Formula	Symmetry	Method	Mean energy of a set of vacancies with the RPA's correction [eV]
TiTaAl₂	I4/mmm	r2SCAN with the RPA's correction	2.11
RbAu₅	P6/mmm	r2SCAN with the RPA's correction	0.83
PtGe₂	Fm3̄m	r2SCAN with the RPA's correction	0.68
ScPt5Si	P4/mmm	r2SCAN with the RPA's correction	1.95
L12 TiIr₃	Pm3̄m	r2SCAN with the RPA's correction	3.28
PdAu₃	I4/mmm	r2SCAN with the RPA's correction	1.18
Zr₆AlGe	Fm3̄m	r2SCAN with the RPA's correction	1.74
ScHfSi₂	Amm2	r2SCAN with the RPA's correction	2.17
LiPt₂Al	Fm3̄m	r2SCAN with the RPA's correction	1.09